First-principles data

According to BEEF-vdW, HgLi2SiS2Se2 (space group Fmm2) has a heat of formation of -0.81 eV per atom.
According to r²SCAN+D3(BJ), C5H8BrIN2OSe (space group P-1) has a heat of formation of -0.31 eV per atom.